zirconium platinum sulfide (ZrPtS$_4$) (P2/m, #10), -0.75% biaxial strain in the (100) plane
functional: HSE06@PBE
calculated band gap: 1.33 eV